First-principles data

We ran r2SCAN on ZrTi4N4 (I4/m) and found that its stiffness matrix element C33 is 454.6 GPa, its stiffness matrix element C44 is 129.2 GPa, its isotropic Poisson ratio (VRH) is 0.258, its aggregate compressional wave velocity VP is 8.712 km/s, its vt (polycrystal) is 4.976 km/s and its θD from elastic constants is 739.0 K.
When ScBa2O3Cl (P4/nmm) is calculated with r2SCAN, the electron band mass is 0.60 mₑ.
Experimentally, SnO (P4/nmm) at ambient pressure has a smallest direct gap of 2.5 eV. We ran HSE06 on SnO (tin monoxide) (Pca2_1) (at 4 GPa) (remark: doubtful: the cell's symmetry or starting geometry may have kept it from a lower structure) and found that its calculated direct band gap is 2.235 eV.
When ordered Sn0.5Ge0.5Se2 (C2/m) (+1.5% biaxial strain in the (100) plane, other dimensions held) is calculated with HSE06+D3(BJ), the calculated direct band gap is 1.004 eV.
When ordered Ta2.5Nb0.5Si (P-4m2) is calculated with PET-MAD-S 1.6 (machine-learned potential), the E_form is -0.34 eV atom⁻¹.
We ran r2SCAN on GaAgCsFrF6 (F-43m) (remark: doubtful) and found that its hole effective mass mh* harmonically averaged over directions is 2.442 mₑ.
We ran PBEsol on SnNbZr (I4/mmm) (+1% biaxial strain in the (110) plane) and found that its minimum optical phonon frequency ω_min at the Γ point (imaginary modes negative) is 83.67 cm⁻¹.
We ran SevenNet-0 (machine-learned potential) on ordered Mg0.4Zn0.6S0.8Te0.2 (R3m) (+0.75% biaxial strain in the (0001) plane) and found that its strain energy per atom is 0.838 meV per atom and its mean in-plane normal stress in the tension-positive convention is 0.764 GPa.
When ZnAu2Sc3 (P4/mmm) is calculated with MACE-MPA-0 (machine-learned potential), the Voigt–Reuss–Hill shear modulus is 40.11 GPa, the Young's modulus (Voigt–Reuss–Hill average) is 102.5 GPa, the stiffness matrix element C11 is 113.7 GPa, the stiffness matrix element C12 is 60.26 GPa, the stiffness matrix element C13 is 57.77 GPa and the stiffness matrix element C33 is 113.8 GPa.
We ran LDA on LaNiCuGa (R3m) (+3% uniaxial strain along [1-100]) and found that its density of states N(E) averaged over approximately EF ± 0.2 eV is 0.705 states/eV per atom and its mean Fermi velocity ⟨vF⟩ is 3.869 10⁵ m/s.
We ran r2SCAN+SOC on YAcNa2S4 (P2/m) (at 4.5 GPa) and found that its volume per atom is 22.9 Å³ per atom.
We ran r2SCAN on MoMg3P4 (Pmn2_1) (+1% uniaxial strain along [100]) and found that its volume per atom is 23.7 Å³ per atom.
When Pb2GeSSe2 (Imm2) (on the lattice of Pb2SnSSe2) is calculated with HSE06, the calculated bandgap energy is 0.97 eV.
When hexagonal GaInO3 (at 3 GPa) is calculated with SevenNet-l3i5 (machine-learned potential) (remark: without LO-TO splitting), the highest-frequency Γ mode without LO–TO splitting is 639 cm⁻¹.
When ordered Sn0.4Si0.4Ge0.2 (R3m) (-2.4% uniaxial strain along [0001]) is calculated with r2SCAN, the minimum optical phonon frequency ω_min at the Γ point (imaginary modes negative) is 37.53 cm⁻¹.
We ran HSE06+D3(BJ) on TaZrS4 (Cm) and found that its density of states N(E) averaged over approximately EF ± 0.2 eV is 0.423 states/eV per atom, its Voigt–Reuss–Hill shear modulus is 32.39 GPa, its Young's modulus (Voigt–Reuss–Hill average) is 81.59 GPa and its isotropic Poisson ratio (VRH) is 0.260.
When Cd2MgZn3Te6 (P1) is calculated with PBEsol, the electron band mass is 0.09 mₑ.
We ran rVV10 on PtTe (R-3m) (+2.4% uniaxial strain along [1-100], other dimensions held) and found that its density of states N(E) averaged over approximately EF ± 0.2 eV is 0.519 states/eV per atom, its mean Fermi velocity ⟨vF⟩ is 7.170 10⁵ m/s, its strain energy per atom is 5.427 meV per atom and its uniaxial stress (+ tensile, − compressive) is 2.857 GPa.
Experiment gives unstrained ZnSe (F-43m) a band gap of 2.67 eV (300 K, direct). We ran HSE06 on ZnSe (zinc selenide) (+1.12% shear strain between [110] and [001]) and found that its calculated direct band gap is 2.401 eV.
When In2Mg2CaN4 (Cm) is calculated with PBEsol (remark: doubtful), the hole effective mass mh* harmonically averaged over directions is 0.476 mₑ.
When SrLiNaSiO4 (I-4) is calculated with RPA@r2SCAN, the mixing energy relative to Li2SrSiO4 and Na2SrSiO4 in the I-42m structure is -13.32 meV per atom.
When AlMoTaTi (F-43m) is calculated with PET-OMAD-S (machine-learned potential), the K0 is 171 GPa.
We ran r2SCAN on Na4HClBr2 (P2/m) and found that its volume per atom is 22.7 Å³ per atom.
We ran HSE06 on NbHf (P2_1/m) and found that its density of states N(E) averaged over approximately EF ± 0.2 eV is 1.088 states/eV per atom and its mean Fermi velocity ⟨vF⟩ is 3.035 10⁵ m/s.
We ran PBEsol on LaCN2F (P2_1/m) and found that its calculated bandgap energy is 2.89 eV.
We ran HSE06 on Cu3Ni4Ge2 (P-3m1) and found that its calculated bandgap energy is 0.00 eV.
When Cu2ScAlS4 (I-42m) is calculated with PBEsol, the volume per atom is 19.1 Å³ per atom.
When GaCuLaMg (F-43m) is calculated with r2SCAN, the room-temperature resistivity is 29.9 micro-ohm cm.
When In2Te5 (diindium pentatelluride) (I4/m) (-4.5% biaxial strain in the (001) plane) is calculated with PET-OMAD-S (machine-learned potential), the minimum optical phonon frequency ω_min at the Γ point (imaginary modes negative) is 33.41 cm⁻¹.
We ran PBEsol on NiZnAs (F-43m) and found that its density of states N(E) averaged over approximately EF ± 0.4 eV is 0.400 states/eV per atom.
We ran r2SCAN on C49 hafnium digermanide (-2% uniaxial strain along [001]) (remark: without LO-TO splitting) and found that its highest-frequency Γ mode without LO–TO splitting is 248 cm⁻¹.
We ran PBEsol on Cd2CaRb2O4 (C2/m) and found that its electron band mass is 0.39 mₑ.